Simulation summary

At the PBEsol level, Pb₂ZrTiO₆ (I4mm) (biaxial ε∥ = -1.6%, (001) plane) shows a strain normal to the (001) plane of 2.865 %.

At the PBEsol level, La3Sc3Tl2C2 (P-4m2) (+1.5% biaxial strain in the (001) plane) shows a strain normal to the (001) plane of -0.801 %.

According to PBE, CuO (P4₂/mmc) (biaxial ε∥ = +1.5%, (001) plane) (remark: doubtful) has a strain normal to the (001) plane of -0.958 %.

At the PBE level, Fe (I4/mmm) (biaxial ε∥ = +0.8%, (001) plane) shows a strain normal to the (001) plane of -0.604 %.